DFT results

1. MoNbNi3Si (#160): r2SCAN meta-GGA density 8.74 g/cm³, energy above competing phases 35 meV/atom, cohesive energy 5.54 eV/atom, states at Fermi level 0.88 per eV per atom
2. MnP-type NiSi: revTPSS density 6.17 g/cm³, states at Fermi level 0.24 per eV per atom; vs observed: density 5.86 g/cm³ (B31 (MnP type))
3. Bi4As3Se (Pm): r2SCAN+rVV10 density 8.55 g/cm³, energy above competing phases 58 meV/atom, cohesive energy 2.83 eV/atom, states at Fermi level 0.36 per eV per atom
4. AlCKS6Si3 (#160): r2SCAN+rVV10 density 2.63 g/cm³, energy above competing phases 126 meV/atom, cohesive energy 4.62 eV/atom